{"compound": "hexagonal molybdenum silicide Mo₂Si", "space_group": "#189", "system": "in the Fe₂Si lattice", "method": "DFT-r2SCAN", "mean distance to the nearest neighbour [Å]": 2.337, "mean distance from the Mo site to its first shell of neighbours [Å]": 2.556}
{"compound": "triclinic C₁₂H₄F₄Cl₂Se₂", "space_group": "#2", "system": "-1% axial strain in the [010] direction", "method": "HSE06+D3", "volume [Å³ per atom]": 14.0}
{"compound": "NaAg2AlF6", "space_group": "Fm-3m", "system": "at 6 GPa", "method": "DFT-HSE06", "calculated smallest direct gap [eV]": 4.808}
{"compound": "orthorhombic Nb-W-Ru-Ni compound NbWRu₂Ni₂", "space_group": "#44", "method": "SevenNet-0 (machine-learned potential)", "volume [Å³ per atom]": 13.9}
{"compound": "MgRh2Zn3Si2", "space_group": "P3m1", "method": "PET-OMat-S (machine-learned potential)", "bulk modulus [GPa]": 116}
{"compound": "PbAuF5", "space_group": "P-1", "method": "PBE0+SOC", "calculated smallest direct gap [eV]": 3.112, "shear modulus (Hill average) [GPa]": 7.13, "Young's modulus (Hill average) [GPa]": 17.24, "Poisson's ratio (Hill average)": 0.209, "longitudinal speed of sound in a polycrystal [km/s]": 1.900, "transverse speed of sound in a polycrystal [km/s]": 1.153}
{"compound": "Mn2S3", "space_group": "R-3c", "system": "at 6 GPa", "method": "DFT (LDA)", "density of states within about 0.2 eV of the Fermi level [states/eV per atom]": 0.765, "largest spin moment on one atom [μB]": 1.496}
{"compound": "tetragonal Pb₃Ti₂O₅F₄", "space_group": "#139", "system": "16 GPa", "method": "DFT-r2SCAN", "calculated smallest direct gap [eV]": 2.188}
{"compound": "Kr", "space_group": "Im-3m", "method": "rev-vdW-DF2", "volume [Å³ per atom]": 46.5}
{"compound": "Pb2HfNbO6", "space_group": "Fm-3m", "method": "DFT-PBEsol", "volume [Å³ per atom]": 13.6}
{"compound": "trigonal magnesium manganese hydride MgMnH₆", "space_group": "#149", "method": "PBEsol+SOC", "remark": "not the ground state", "largest spin moment on one atom [μB]": 2.946, "largest orbital moment on one atom, in size [μB]": 0.001}
{"compound": "orthorhombic ordered Zn₀.₅Cd₀.₅S₀.₂₅Se₀.₅Te₀.₂₅", "space_group": "#38", "method": "DFT-r2SCAN", "lattice constant a [Å]": 4.184, "lattice constant b [Å]": 8.363, "lattice constant c [Å]": 12.01, "density [g/cm³]": 5.319, "mean distance to the nearest neighbour [Å]": 2.496}
{"compound": "Ge2SnSiO8", "space_group": "Pmmm", "system": "+1% uniaxial strain along [001]", "method": "DFT-HSE06", "calculated band gap [eV]": 3.48}
{"compound": "cubic barium lanthanum oxide BaLa₂O₄", "space_group": "#227", "method": "DFT-r2SCAN", "mean electron mass [electron masses]": 0.52}
{"compound": "Ni2CuAl6", "space_group": "Immm", "method": "MACE-MPA-0 (machine-learned potential)", "energy of formation [eV per atom]": -0.37}
{"compound": "monoclinic Y₆As₅S", "space_group": "#12", "method": "SevenNet-0 (machine-learned potential)", "lowest optical phonon at the zone centre (negative if imaginary) [cm⁻¹]": 84.85}